Formula  Symmetry  Method  Frequency of the lowest Γ-point optical mode (negative values denote imaginary frequencies) [1/cm]
orthorhombic Hf₄NbMoN₆  Amm2  PBEsol  132.4
Mn4Co2PdNi  Amm2  PET-OMat-S (machine-learned potential)  127.3
tetragonal Sc₂FeAl₄Sn₂  I4/mmm  HSEsol  67.86
BiScCl6  R-3  PET-OMat-S+D3(BJ) (machine-learned potential)  62.12